CCSD(T)//ωB97X-D3(BJ) run on the gas-phase dissociative ionization e⁻ + Mg(NH2)2 → Mg(NH2)⁺ + NH2 + 2 e⁻ (remark: not checked against measurements) finished: Eth (thermochemical, 0 K) = 10.71 eV
r2SCAN-D4//ωB97X-D3(BJ) run on gas-phase dissociative ionization e⁻ + Mo(cod)(CO)2 → Mo(cod)(CO) + CO⁺ + 2 e⁻, cod: 1,5-cyclooctadiene (remark: not checked against measurements) finished: Eth (thermochemical, 0 K) = 15.98 eV
B2GP-PLYP-D3(BJ)//ωB97X-D3(BJ) run on the gas-phase dissociative electron attachment e⁻ + AsO(OH) → AsO + OH⁻ (remark: not checked against measurements) finished: Eth (thermochemical, 0 K) = 2.15 eV
PBE0-D3(BJ)//ωB97X-D3(BJ) run on gas-phase DI process e⁻ + Mo(NH2)2 → 2e⁻ + Mo(NH2)⁺ + NH2 (remark: not checked against measurements) finished: Eth (thermochemical, 0 K) = 10.30 eV
CCSD(T)//ωB97X-D3(BJ) run on the gas-phase dissociative ionization e⁻ + ClO2F → ClOF + O⁺ + 2 e⁻ (remark: not checked against measurements) finished: Eth (thermochemical, 0 K) = 16.49 eV
ωB97M-V//ωB97X-D3(BJ) run on gas-phase dissociative electron attachment e⁻ + GaH(OMe)2 → GaH(OMe)⁻ + OCH3 (remark: not checked against measurements) finished: Eth (thermochemical, 0 K) = 2.25 eV
PBE0-D3(BJ)//ωB97X-D3(BJ) run on CClBr2⁺ + Cl + 2e⁻ channel in electron ionization of gaseous CCl2Br2 finished: Eth (thermochemical, 0 K) = 10.69 eV
PBE0-D3(BJ)//ωB97X-D3(BJ) run on gas-phase dissociative attachment (e + CF3OCH3 → CH3⁻ + CF3O), parent molecule: methyl trifluoromethyl ether (remark: not checked against measurements) finished: Eth (thermochemical, 0 K) = 4.04 eV
B2GP-PLYP-D3(BJ)//ωB97X-D3(BJ) run on gas-phase reaction e + CaI2 → CaI + I⁺ + 2e (remark: not checked against measurements) finished: Eth (thermochemical, 0 K) = 13.82 eV
r2SCAN-D4//ωB97X-D3(BJ) run on the gas-phase ion-pair formation e⁻ + Si(SiCl3) → Si⁺ + SiCl3⁻ + e⁻ (remark: not checked against measurements) finished: Eth (thermochemical, 0 K) = 8.31 eV
ωB97M-V//ωB97X-D3(BJ) run on gas-phase dissociative electron attachment e⁻ + ScH(vinyl)2 → Sc(vinyl)2⁻ (rearranged) + H (remark: not checked against measurements) finished: Eth (thermochemical, 0 K) = 2.73 eV
PBE0-D3(BJ)//ωB97X-D3(BJ) run on gas-phase ion-pair formation e⁻ + B(OEt) → B⁻ + OEt⁺ (rearranged) + e⁻ (remark: not checked against measurements) finished: Eth (thermochemical, 0 K) = 12.03 eV
CCSD(T)//ωB97X-D3(BJ) run on dissociative electron attachment to gas-phase SiH(NCO) yielding H⁻ and Si(NCO) (remark: not checked against measurements) finished: Eth (thermochemical, 0 K) = 2.40 eV
ωB97M-V//ωB97X-D3(BJ) run on dissociative electron attachment to gas-phase CuClBr yielding Br⁻ and CuCl (remark: not checked against measurements; the double hybrid and the other functionals disagree) finished: Eth (thermochemical, 0 K) = -1.24 eV
CCSD(T)//ωB97X-D3(BJ) run on OH⁻ formation from gaseous IrO2(OH) by electron-induced ion-pair dissociation, leaving IrO2⁺ (remark: not checked against measurements; some of this molecule's thresholds have a large triples correction) finished: Eth (thermochemical, 0 K) = 12.14 eV
CCSD(T)//ωB97X-D3(BJ) run on the gas-phase dissociative electron attachment e⁻ + Me2NNH2 → NMe2 + NH2⁻, parent molecule: 1,1-dimethylhydrazine (remark: not checked against measurements) finished: Eth (thermochemical, 0 K) = 1.86 eV
CCSD(T)//ωB97X-D3(BJ) run on gas-phase dissociative electron attachment e⁻ + iPr-fmd → (CH3)2CHNCHNC(CH3)2 + H⁻, parent molecule: the neutral radical of the N,N'-diisopropylformamidinato ligand (remark: not checked against measurements) finished: Eth (thermochemical, 0 K) = 0.68 eV
B2GP-PLYP-D3(BJ)//ωB97X-D3(BJ) run on the gas-phase dissociative electron attachment e⁻ + Zr(NCO)(OMe)3 → Zr(OMe)3⁻ + NCO (remark: not checked against measurements) finished: Eth (thermochemical, 0 K) = 5.11 eV
PBE0-D3(BJ)//ωB97X-D3(BJ) run on gas-phase dissociative electron attachment e⁻ + HfCp2(OMe)2 → HfCp2(OMe) + OCH3⁻ (remark: not checked against measurements) finished: Eth (thermochemical, 0 K) = 2.70 eV
CCSD(T)//ωB97X-D3(BJ) run on dissociative electron attachment to gas-phase CHF2O yielding H⁻ and COF2, parent molecule: difluoromethoxy radical (remark: not checked against measurements) finished: Eth (thermochemical, 0 K) = -0.57 eV
ωB97M-V//ωB97X-D3(BJ) run on gas-phase electron-impact dissociative ionization InCl(OH)2 + e⁻ → OH⁺ + InCl(OH) + 2e⁻ (remark: not checked against measurements) finished: Eth (thermochemical, 0 K) = 16.48 eV
CCSD(T)//ωB97X-D3(BJ) run on electron-impact ion-pair formation from gas-phase WCl3(NH2) giving WCl2(NH2)⁺ and Cl⁻ (remark: not checked against measurements; a ground state's spin is unsure) finished: Eth (thermochemical, 0 K) = 7.85 eV
B2GP-PLYP-D3(BJ)//ωB97X-D3(BJ) run on the gas-phase dissociative ionization e⁻ + disilazane → SiH3NH⁺ (rearranged) + SiH3 + 2 e⁻ (remark: not checked against measurements) finished: Eth (thermochemical, 0 K) = 10.41 eV
r2SCAN-D4//ωB97X-D3(BJ) run on dissociative electron attachment to gas-phase MoClI yielding Cl⁻ and MoI (remark: not checked against measurements) finished: Eth (thermochemical, 0 K) = 0.33 eV